DFT results

We ran HSE06 on r2SCAN geometries on an O atom (bonded to 3 In at 2.09 to 2.21 Å) in amorphous In-Zn mixed oxide with a molar In-to-Zn ratio of 5:1 (defect-free, quenched sample 7) (remark: such values missed their lab check; a learned potential made the glass) and found that its quadrupole coupling C_Q of ¹⁷O is -2.24 MHz.
We ran LAK on r2SCAN geometries on an O atom (bonded to 3 Ga; 3.44 Å from the defect) at an O vacancy (charge +2; the missing O was bonded to 3 Ga and 1 Zn; nearest metals Ga at 1.9 Å, Ga at 2.3 Å, Zn at 2.5 Å, Ga at 2.8 Å and Ga at 3.0 Å) in amorphous Ga-Zn mixed oxide with a molar Ga-to-Zn ratio of 5:1 (remark: such values missed their lab check; a learned potential made the glass; includes a lasting rearrangement of the glass) and found that its quadrupole coupling C_Q of ¹⁷O is 6.04 MHz.
When an O atom (neighbours Ga at 1.87 Å (which has 4 O), Zn at 1.93 Å (4 O), In at 2.23 Å (6 O); 1.43 Å from the defect) at an O vacancy (charge +2; the missing O was bonded to 2 Ga and 1 Zn; nearest metals Zn at 2.0 Å, Ga at 2.3 Å, Ga at 2.6 Å, In at 3.0 Å and Ga at 3.7 Å) in amorphous mixed oxide of indium, gallium and zinc in the atomic proportions 1:4:1 is calculated with r2SCAN (remark: such values missed their lab check; a learned potential made the glass; includes a lasting rearrangement of the glass), the quadrupole coupling C_Q of ¹⁷O is 5.43 MHz and the field-gradient asymmetry η is 0.75.
When an O atom (bonded to 1 In, 2 Ga and 1 Zn; 3.60 Å from the defect) at interstitial H (charge -1; as H on metal; nearest metals In at 1.8 Å, In at 1.9 Å, Ga at 2.9 Å, Ga at 3.0 Å and Ga at 3.1 Å) in amorphous mixed oxide of indium, gallium and zinc in the atomic proportions 3:2:1 is calculated with HSE06 on r2SCAN geometries (remark: such values missed their lab check; a learned potential made the glass; usually not the lowest form at this charge; includes a lasting rearrangement of the glass), the quadrupole coupling C_Q of ¹⁷O is -1.22 MHz.
When an O atom (bonded to 3 Ga; 2.87 Å from the defect) at an O vacancy (charge 0; the missing O was bonded to 3 Ga; nearest metals Ga at 1.4 Å, Ga at 1.8 Å, Ga at 2.2 Å, Ga at 3.4 Å and Ga at 3.4 Å) in amorphous In-Ga oxide (In:Ga = 1:5) is calculated with HSE06 on r2SCAN geometries (remark: such values missed their lab check; a learned potential made the glass), the quadrupole coupling C_Q of ¹⁷O is 6.13 MHz.
We ran LAK on r2SCAN geometries on an O atom (bonded to 1 In, 1 Ga and 1 Zn; 3.35 Å from the defect) at an O vacancy holding one H (charge +1; as H on metal; the missing O was bonded to 2 In, 1 Ga and 1 Zn; nearest metals Ga at 1.9 Å, In at 2.3 Å, Zn at 2.5 Å, In at 2.7 Å and In at 3.9 Å) in amorphous mixed oxide of indium, gallium and zinc in the atomic proportions 4:1:1 (remark: such values missed their lab check; a learned potential made the glass) and found that its quadrupole coupling C_Q of ¹⁷O is 5.40 MHz.
When an O atom (bonded to 1 In, 1 Ga and 2 Zn; 3.74 Å from the defect) at an O vacancy (charge +2; the missing O was bonded to 2 In and 2 Zn; nearest metals Zn at 1.8 Å, In at 2.3 Å, In at 2.3 Å, Zn at 2.8 Å and Ga at 3.3 Å) in amorphous mixed oxide of indium, gallium and zinc in the atomic proportions 1:1:2 is calculated with LAK on r2SCAN geometries (remark: such values missed their lab check; a learned potential made the glass; the sign means little, as η is near 1), the quadrupole coupling C_Q of ¹⁷O is -3.54 MHz.
We ran r2SCAN on an O atom (bonded to 3 In and 1 Zn at 1.93 to 2.20 Å) in amorphous In-Zn mixed oxide with a molar In-to-Zn ratio of 2:1 (defect-free, quenched sample 5) (remark: such values missed their lab check; a learned potential made the glass) and found that its quadrupole coupling C_Q of ¹⁷O is 0.85 MHz and its field-gradient asymmetry η is 0.78.
When an O atom (bonded to 4 In; 3.41 Å from the defect) at an O vacancy holding one H (charge -1; as H on metal; the missing O was bonded to 1 In, 2 Ga and 1 Zn; nearest metals Ga at 1.6 Å, Ga at 1.6 Å, Zn at 2.1 Å, In at 2.1 Å and In at 3.7 Å) in amorphous mixed oxide of indium, gallium and zinc in the atomic proportions 2:1:1 is calculated with LAK on r2SCAN geometries (remark: such values missed their lab check; a learned potential made the glass; it may ionize in a larger cell; metals trap two of the electrons, and in HSE06 such forms are almost never as stable as charge +1; the sign means little, as η is near 1), the quadrupole coupling C_Q of ¹⁷O is 2.86 MHz.
We ran HSE06 on r2SCAN geometries on an O atom (bonded to 2 In and 2 Zn at 2.00 to 2.50 Å) in amorphous mixed oxide of indium, gallium and zinc in the atomic proportions 5:1:6 (defect-free, quenched sample 6) (remark: such values missed their lab check; a learned potential made the glass) and found that its quadrupole coupling C_Q of ¹⁷O is 2.40 MHz.
When an O atom (of a hydroxyl; neighbours Zn at 1.99 Å (which has 4 O), Zn at 2.13 Å (4 O), Zn at 2.16 Å (5 O); H at 0.987 Å; 0.99 Å from the defect) at interstitial H (charge +1; as a hydroxyl; nearest metals Zn at 2.3 Å, Zn at 2.5 Å, Zn at 2.5 Å, Zn at 2.6 Å and Ga at 2.8 Å) in amorphous mixed oxide of indium, gallium and zinc in the atomic proportions 2:1:3 is calculated with HSE06 on r2SCAN geometries (remark: such values missed their lab check; a learned potential made the glass), the quadrupole coupling C_Q of ¹⁷O is -4.62 MHz and the field-gradient asymmetry η is 0.58.
We ran LAK on r2SCAN geometries on an O atom (bonded to 1 In and 2 Ga; 2.89 Å from the defect) at an O vacancy with one H 3.7 Å away (charge -1; as H on metal; the missing O was bonded to 1 In, 1 Ga and 2 Zn; the metals nearest to the vacant site are Ga at 1.2 Å, Ga at 1.7 Å, Ga at 2.8 Å, Zn at 3.0 Å and In at 3.3 Å) in amorphous InGaZnO4 quenched at 3 K/ps (remark: such values missed their lab check; a learned potential made the glass; it may ionize in a larger cell; metals trap two of the electrons, and in HSE06 such forms are almost never as stable as charge +1) and found that its quadrupole coupling C_Q of ¹⁷O is 5.38 MHz.
When an O atom (bonded to 2 Ga and 2 Zn; 2.52 Å from the defect) at an O vacancy with one H 3.9 Å away (charge -1; as H on metal; the missing O was bonded to 1 Ga and 3 Zn; the metals nearest to the vacant site are Zn at 1.5 Å, Zn at 1.6 Å, Zn at 1.8 Å, Zn at 2.0 Å and Zn at 3.3 Å) in amorphous Ga-Zn oxide (Ga:Zn = 1:2) is calculated with HSE06 on r2SCAN geometries (remark: such values missed their lab check; a learned potential made the glass; metals trap two of the electrons, and in HSE06 such forms are almost never as stable as charge +1), the quadrupole coupling C_Q of ¹⁷O is -2.94 MHz.
We ran LAK on r2SCAN geometries on an O atom (bonded to 2 In and 1 Ga; 1.89 Å from the defect) at interstitial H (charge +1; as a hydroxyl; nearest metals Ga at 2.5 Å, In at 2.5 Å, Ga at 2.7 Å, In at 2.7 Å and Ga at 3.0 Å) in amorphous In-Ga mixed oxide with a molar In-to-Ga ratio of 3:1 (remark: such values missed their lab check; a learned potential made the glass; includes a lasting rearrangement of the glass) and found that its quadrupole coupling C_Q of ¹⁷O is 4.12 MHz.
When an O atom (bonded to 2 In and 2 Zn at 1.93 to 2.23 Å) (the lower in coupling of 2 such) in amorphous In-Zn mixed oxide with a molar In-to-Zn ratio of 1:2 (defect-free, quenched sample 7) is calculated with r2SCAN (remark: such values missed their lab check; a learned potential made the glass), the quadrupole coupling C_Q of ¹⁷O is -2.82 MHz and the field-gradient asymmetry η is 0.64.
We ran LAK on r2SCAN geometries on an O atom (bonded to 3 Ga; 2.57 Å from the defect) at an O vacancy holding one H (charge +1; as H on metal; the missing O was bonded to 2 Ga and 1 Zn; nearest metals Ga at 1.7 Å, Ga at 1.7 Å, Zn at 2.6 Å, Ga at 3.5 Å and Zn at 3.5 Å) in amorphous In-Ga-Zn oxide (In:Ga:Zn = 2:3:1) (remark: such values missed their lab check; a learned potential made the glass; includes a lasting rearrangement of the glass) and found that its quadrupole coupling C_Q of ¹⁷O is 5.28 MHz.
When an O atom (bonded to 1 In and 2 Ga; 3.00 Å from the defect) at an O vacancy (charge 0; the missing O was bonded to 1 In and 2 Ga; nearest metals Ga at 1.5 Å, Ga at 1.6 Å, In at 2.3 Å, Zn at 2.9 Å and Zn at 2.9 Å) in amorphous mixed oxide of indium, gallium and zinc in the atomic proportions 1:2:1 is calculated with r2SCAN (remark: such values missed their lab check; a learned potential made the glass), the quadrupole coupling C_Q of ¹⁷O is 5.51 MHz and the field-gradient asymmetry η is 0.54.
When an O atom (neighbours Zn at 1.92 Å (which has 5 O), In at 2.12 Å (5 O), Zn at 2.13 Å (4 O), In at 2.17 Å (6 O); 2.51 Å from the defect) at interstitial H (charge -1; as H on metal; nearest metals Zn at 1.7 Å, In at 1.9 Å, In at 2.7 Å, In at 3.3 Å and Ga at 3.3 Å) in amorphous In-Ga-Zn oxide (In:Ga:Zn = 5:1:3) is calculated with HSE06 on r2SCAN geometries (remark: such values missed their lab check; a learned potential made the glass; usually not the lowest form at this charge), the quadrupole coupling C_Q of ¹⁷O is 2.90 MHz and the field-gradient asymmetry η is 0.28.
When an O atom (bonded to 2 In and 1 Ga; 2.54 Å from the defect) at interstitial H (charge -1; as H on metal; nearest metals In at 1.8 Å, In at 2.1 Å, Ga at 2.7 Å, In at 3.2 Å and Ga at 3.4 Å) in amorphous In-Ga mixed oxide with a molar In-to-Ga ratio of 1:1 is calculated with LAK on r2SCAN geometries (remark: such values missed their lab check; a learned potential made the glass; usually not the lowest form at this charge; includes a lasting rearrangement of the glass), the quadrupole coupling C_Q of ¹⁷O is 4.42 MHz.
We ran HSE06 on r2SCAN geometries on an O atom (neighbours Ga at 1.83 Å (which has 4 O), Ga at 1.93 Å (5 O), Ga at 1.97 Å (4 O); 3.03 Å from the defect) at an O vacancy (charge 0; the missing O was bonded to 3 Ga; nearest metals Ga at 1.4 Å, Ga at 1.7 Å, Ga at 2.3 Å, Ga at 3.3 Å and Ga at 3.4 Å) in a-Ga2O3 (remark: such values missed their lab check; a learned potential made the glass; includes a lasting rearrangement of the glass) and found that its quadrupole coupling C_Q of ¹⁷O is 5.83 MHz and its field-gradient asymmetry η is 0.32.
When an O atom (bonded to 1 Ga and 3 Zn; 3.30 Å from the defect) at an O vacancy (charge 0; the missing O was bonded to 4 Zn; nearest metals Zn at 1.6 Å, Zn at 1.7 Å, Zn at 1.7 Å, Zn at 2.0 Å and Zn at 3.1 Å) in amorphous Ga-Zn oxide (Ga:Zn = 1:5) is calculated with LAK on r2SCAN geometries (remark: such values missed their lab check; a learned potential made the glass), the quadrupole coupling C_Q of ¹⁷O is 3.70 MHz.
When an O atom (bonded to 2 In and 2 Zn; 3.18 Å from the defect) at an O vacancy (charge +2; the missing O was bonded to 1 In and 3 Zn; nearest metals Zn at 2.4 Å, Zn at 2.5 Å, Zn at 2.7 Å, Zn at 3.1 Å and In at 3.1 Å) in amorphous In-Zn oxide (In:Zn = 1:5) is calculated with r2SCAN (remark: such values missed their lab check; a learned potential made the glass; includes a lasting rearrangement of the glass), the quadrupole coupling C_Q of ¹⁷O is 2.21 MHz and the field-gradient asymmetry η is 0.14.
When an O atom (bonded to 3 In and 1 Ga at 1.89 to 2.33 Å) in amorphous In-Ga mixed oxide with a molar In-to-Ga ratio of 2:1 (defect-free, quenched sample 4) is calculated with HSE06 on r2SCAN geometries (remark: such values missed their lab check; a learned potential made the glass), the quadrupole coupling C_Q of ¹⁷O is 3.22 MHz.
We ran LAK on r2SCAN geometries on an O atom (bonded to 3 Ga; 3.35 Å from the defect) at an O vacancy (charge +2; the missing O was bonded to 2 Ga and 1 Zn; nearest metals Zn at 2.4 Å, Ga at 2.5 Å, Ga at 2.8 Å, Ga at 2.9 Å and Zn at 3.3 Å) in amorphous Ga-Zn mixed oxide with a molar Ga-to-Zn ratio of 2:1 (remark: such values missed their lab check; a learned potential made the glass) and found that its quadrupole coupling C_Q of ¹⁷O is 5.00 MHz.